DFT results

crystal; space group; system; functional; remark; surface energy γ [J m-2]
orthorhombic Y₄Mo₄O₁₁; Pbam, No. 55; (110) surface; r²SCAN; may be polar; 1.66
orthorhombic ScNiP; Pnma, No. 62; (112) surface, NSP calculation; r²SCAN; -; 1.72
tetragonal HoAu₂Zn₉; I4₁/amd, No. 141; (211) surface; r²SCAN; -; 1.22
orthorhombic HfPtSi; Pnma, No. 62; (013) surface; LDA; -; 2.41
monoclinic Nb₂Ni₇; C2/m, No. 12; (001) surface, NSP calculation; r²SCAN; -; 2.57
tetragonal SrAu₂O₄; I4₁/a, No. 88; (121) surface; r²SCAN; may be polar; 1.35
ZrTiPd; Amm2; (100) surface; r²SCAN; -; 1.76
orthorhombic Zr₃Fe₄Si₄; Immm, No. 71; (011) surface; r²SCAN+rVV10; -; 2.29
Ca3Au3In; Cmcm; (131) surface; r²SCAN; -; 0.75
K2V3O8; P4bm; (100) surface; r²SCAN; -; 0.67
cubic Zr₂TcRu; Fm3̄m, No. 225; (211) surface; r²SCAN; -; 2.58
triclinic Sb(N₃)₃; P1̄, No. 2; (212) surface; r²SCAN+rVV10; -; 0.22
YMgZn; P-62m; (11-21) surface; r²SCAN; -; 1.13
tetragonal CeRh₂Au; P4/mmm, No. 123; (212) surface; r²SCAN; perhaps lowered by a distortion; 1.46
Y2CuSb4; P-4m2; (101) surface; r²SCAN+rVV10; -; 0.99
rhombohedral Ca₂Pd₃Ge; R3̄m, No. 166; (112̄6) surface; r²SCAN+rVV10; -; 1.28
orthorhombic ScFeAl; Amm2, No. 38; (211) surface; r²SCAN; -; 1.75
LaNiSb2; P4/nmm; (001) surface, no spin; r²SCAN+rVV10; -; 1.11
monoclinic BiTeSe₄; P2/m, No. 10; (111̄) surface; r²SCAN+rVV10; -; 0.28
hexagonal Mn₂Si; P6₃/mmc, No. 194; (0001) surface; r²SCAN; perhaps lowered by a distortion; 1.68
monoclinic ordered Sr₀.₇₅Ca₀.₂₅TiO₃; C2, No. 5; (203̄) surface; r²SCAN; -; 1.10
orthorhombic Y₂GaAs; Cmcm, No. 63; (010) surface; r²SCAN+rVV10; -; 0.96
trigonal GeSiTe₃; P3̄1m, No. 162; (0001) surface; r²SCAN+rVV10; -; 0.17
orthorhombic Sc₃Rh₂Ga₉; Immm, No. 71; (130) surface; r²SCAN; perhaps lowered by a distortion; 1.28
tetragonal BeIn₂SiN₄; I4̄2m, No. 121; (112) surface; r²SCAN; may be polar; 1.84
orthorhombic Pb₅Bi₂S₈; Cmcm, No. 63; (130) surface; r²SCAN; -; 0.28
MgNi2-type ZrFe₂; -; (101̄2) surface; r²SCAN; -; 2.47
hexagonal ScRuSn; P6̄2m, No. 189; (101̄0) surface; r²SCAN; -; 1.53
rhombohedral ordered Bi₂Te₁.₅Se₁.₅; R3m, No. 160; (0001) surface; r²SCAN+rVV10; -; 0.16
tetragonal V₅Si₃; I4/mcm, No. 140; (213) surface; r²SCAN; -; 2.41
orthorhombic Ti₅Al₂Sn; Fmmm, No. 69; (010) surface; r²SCAN; -; 1.79
rhombohedral MgZrO₃; R3c, No. 161; (112̄6) surface; r²SCAN+rVV10; -; 1.98